Calculations on SnIn2MgAs4 (No. 121) with r²SCAN + spin-orbit coupling (remark: The undoped crystal's own electrons and holes change the coefficient by 10 μV/K or more up to 10¹⁸ per cm³ at 600 K and up to 10¹⁹ at 900 K, and the second set's often at heavier doping and lower temperature too. Those values hang on the gap, and on giving electrons and holes the same relaxation time. r2SCAN usually makes a gap too narrow. HSE06 gives these bands a gap of 0.85 eV) yield a undoped conductivity over relaxation time (300 K) of 2e-05 ×10¹⁸ per Ω m s, a undoped conductivity over relaxation time (600 K) of 0.014 ×10¹⁸ per Ω m s and a undoped conductivity over relaxation time (900 K) of 0.16 ×10¹⁸ per Ω m s.
With HSE06 + spin-orbit coupling, we obtain for InP3 (No. 166) a undoped conductivity over relaxation time (300 K) of 50 ×10¹⁸ per Ω m s, a undoped conductivity over relaxation time (600 K) of 52 ×10¹⁸ per Ω m s and a undoped conductivity over relaxation time (900 K) of 54 ×10¹⁸ per Ω m s.
Calculations on orthorhombic BaSi2 with r²SCAN + spin-orbit coupling (remark: The undoped crystal's own electrons and holes change the coefficient by 10 μV/K or more up to 10¹⁸ per cm³ at 900 K, and the second set's often at heavier doping and lower temperature too. Those values hang on the gap, and on giving electrons and holes the same relaxation time. r2SCAN usually makes a gap too narrow. HSE06 gives these bands a gap of 1.28 eV) yield a undoped conductivity over relaxation time (a, 600 K) of 0.00039 ×10¹⁸ per Ω m s, a undoped conductivity over relaxation time (a, 900 K) of 0.020 ×10¹⁸ per Ω m s, a undoped conductivity over relaxation time (b, 600 K) of 0.00032 ×10¹⁸ per Ω m s, a undoped conductivity over relaxation time (b, 900 K) of 0.017 ×10¹⁸ per Ω m s, a undoped conductivity over relaxation time (c, 600 K) of 0.00028 ×10¹⁸ per Ω m s and a undoped conductivity over relaxation time (c, 900 K) of 0.013 ×10¹⁸ per Ω m s.
Calculations on Ga3Cs (No. 119) with HSE06 + spin-orbit coupling yield a undoped conductivity over relaxation time (a, 300 K) of 0.0017 ×10¹⁸ per Ω m s, a undoped conductivity over relaxation time (a, 600 K) of 0.32 ×10¹⁸ per Ω m s, a undoped conductivity over relaxation time (a, 900 K) of 2.2 ×10¹⁸ per Ω m s, a undoped conductivity over relaxation time (c, 300 K) of 0.00056 ×10¹⁸ per Ω m s, a undoped conductivity over relaxation time (c, 600 K) of 0.11 ×10¹⁸ per Ω m s and a undoped conductivity over relaxation time (c, 900 K) of 0.76 ×10¹⁸ per Ω m s.